DFT results

When Al<sub>3</sub>Sc(111)/HfGeO<sub>4</sub>(001) is calculated with r2SCAN+rVV10 with HSE06 band edges, the Φ<sub>Bn</sub> is 1.71 eV. When Mo3Si on AlN(10-10) is calculated with r2SCAN with HSE06 band edges (remark: this method failed its lab check), the Φ<sub>Bn</sub> is 2.74 eV and the Φ<sub>Bp</sub> is 2.87 eV. We ran r2SCAN+rVV10 with HSE06 band edges on Ti<sub>5</sub>Si<sub>4</sub>(100) [P4<sub>1</sub>2<sub>1</sub>2]/InN(10-10) [P6<sub>3</sub>mc] (remark: this method failed a lab check: a barrier's change between two metals on one substrate) and found that its Φ<sub>Bn</sub> is -0.74 eV and its Φ<sub>Bp</sub> is 1.42 eV. When MoSi<sub>2</sub>(001) [I4/mmm]/RbCl(100) [Fm-3m] is calculated with r2SCAN+rVV10 with HSE06 band edges (remark: this method failed a lab check: a barrier's change between two metals on one substrate), the Φ<sub>Bn</sub> is 3.50 eV and the Φ<sub>Bp</sub> is 2.79 eV. When the Ti<sub>3</sub>AlC<sub>2</sub>–AlN(000-1) interface is calculated with r2SCAN with HSE06 band edges (remark: this method failed its lab check), the Φ<sub>Bn</sub> is 0.30 eV and the Φ<sub>Bp</sub> is 5.31 eV. We ran r2SCAN with HSE06 band edges on the TiRe–AlGaN<sub>2</sub>(0001) interface (remark: this method failed its lab check) and found that its Φ<sub>Bn</sub> is 0.64 eV and its Φ<sub>Bp</sub> is 3.54 eV. When Pb(001)/Li<sub>3</sub>PO<sub>4</sub>(110) is calculated with r2SCAN+rVV10 with HSE06 band edges, the Φ<sub>Bn</sub> is 4.56 eV. When MoSi2 on Si(001), with segregated Ir is calculated with r2SCAN with HSE06 band edges (remark: this method failed its lab check), the Φ<sub>Bn</sub> is 0.63 eV and the Φ<sub>Bp</sub> is 0.49 eV. We ran r2SCAN with HSE06 band edges on the Ga–Ge(001) interface and found that its Φ<sub>Bn</sub> is 0.71 eV and its Φ<sub>Bp</sub> is -0.05 eV. We ran r2SCAN with HSE06 band edges on the Cr<sub>3</sub>Ga–AlGaAs<sub>2</sub>(001) interface (remark: this method failed its lab check) and found that its Φ<sub>Bn</sub> is 0.96 eV and its Φ<sub>Bp</sub> is 0.78 eV. When the RhSn<sub>2</sub>–Si(110) interface is calculated with r2SCAN with HSE06 band edges (remark: this method failed its lab check), the Φ<sub>Bn</sub> is 0.66 eV and the Φ<sub>Bp</sub> is 0.46 eV. We ran r2SCAN+rVV10 with HSE06 band edges on YZn(100) [Pm-3m]/HgCdTe<sub>2</sub>(100) [P-4m2] [zincblende (110)] (remark: this method failed a lab check: a barrier's change between two metals on one substrate) and found that its Φ<sub>Bn</sub> is -0.43 eV and its Φ<sub>Bp</sub> is 0.87 eV.